First-principles data

When ZrPdBi (F-43m) is calculated with GGA-PBE, the formation energy from the elements is -0.42 eV atom⁻¹.
When NbTaBaO6 (Pc) is calculated with r²SCAN, the maximum thickness-extensional electromechanical coupling k_t² is 15.2 %, the d33,max is 30.2 pC/N, the largest e33 over all crystal orientations is 5.47 C/m², the largest transverse piezoelectric stress coefficient e31,f of a film clamped in plane is 2.86 C/m², the maximum piezoelectric voltage constant g33 is 37.8 mV m/N and the highest thin-film figure of merit for energy harvesting (e31,f²/ε) is 15.1 GPa.
When Zr4O2N3F3 (P1) is calculated with r2SCAN+D4, the theoretical VBM–CBM gap is 2.88 eV.
We ran r²SCAN on holmium dihydride (HoH2) (Fm-3m) and found that its formation energy from the elements is -0.80 eV atom⁻¹. In the lab, it shows a formation enthalpy of -54 kcal/mol (from dissociation pressures).
When BSeBr (P21) is calculated with r2SCAN+D4, the atomic volume is 26.2 Å³ per atom.
When Cs2TeO4 (Pnma) is calculated with r2SCAN+rVV10, the theoretical VBM–CBM gap is 3.76 eV.
We ran r2SCAN+rVV10 on SrSbSe2F (P21/c) and found that its atomic volume is 24.9 Å³ per atom.
When Bi2Pb3Se6 (R-3m) is calculated with r2SCAN+rVV10, the energy cost of exfoliation per unit area (ΔE_exf) is 18.4 meV/Å^2.
We ran r²SCAN on Ag2YLu (Fm-3m) and found that its atomic volume is 23.0 Å³ per atom.
We ran r²SCAN on RhNiLaAs2 (P4/nmm) and found that its ρph(300 K) along the most conductive axis is 39.18 μΩ-cm.
When antimony(III) iodide (SbI3) (C2/m) is calculated with r2SCAN, of the electrons alone, the n_max − n_min is 0.519 and the index of refraction (n) is 2.476. Experimentally, SbI3 (R-3) has a size of the birefringence of 0.46 (single crystal, at 700 nm, 295 K, uniaxial negative) and a refractive index of 2.78 (at 589 nm, 298 K).
When Zn4CuAsTe3 (P63mc) is calculated with HSE06+D3, the formation energy from the elements is -0.30 eV atom⁻¹.
When AuAgO3 (Cc) is calculated with HSE, the theoretical lowest direct bandgap is 2.11 eV and the theoretical band-gap energy (incl. SOC) is 1.78 eV.
When alpha″-Fe8N is calculated with PBE, from the Fermi surface, the mean plasma frequency is 3.59 eV.
When Ta3Rb4SbO12 (C2) is calculated with r²SCAN (remark: without LO-TO splitting), the maximum zone-center phonon frequency (no LO-TO splitting) is 877 1/cm.
We ran r2SCAN+D4 on WOI4 (I4/m) and found that its net magnetic moment μ is 0.00 Bohr magnetons per atom.
We ran G0W0 with the Wannier-Mott model (from r2SCAN) on LiNaSi2C4 (P3m1) and found that its G0W0-BSE energy of the first direct exciton is 2.69 eV.
When NaMn2SbSe (I4mm) is calculated with r2SCAN+rVV10, the net magnetic moment μ is 0.00 Bohr magnetons per atom.
We ran rev-vdW-DF2 on GaICl4 (C2/m) and found that its atomic volume is 32.2 Å³ per atom.
When GaGeTe (R-3m) is calculated with HSE, the theoretical VBM–CBM gap is 0.56 eV.
When In3Mg2Sb4Cl (I-4m2) is calculated with HSE, the net magnetic moment μ is 0.00 Bohr magnetons per atom.
We ran optB86b-vdW on InKO2 (R-3m) and found that its ρ_calc is 5.29 g/cc and its formation energy ΔEcp relative to the most competing phases is -124 meV per atom.
We ran r²SCAN on MnRuP (P-62m) and found that its atomic volume is 13.3 Å³ per atom.
When InAc3N (Pm-3m) is calculated with r²SCAN, the net magnetic moment μ is 0.00 Bohr magnetons per atom.